Computed values

r²SCAN predicts that CaLa2S4 (calcium lanthanum sulfide) (#122) has a modulus of elasticity in shear of 35 GPa and a Young's modulus (Y) of 90 GPa. Experiment gives CaLa2S4 (phase not stated) a Young's modulus of 96 GPa (described as glass-ceramic).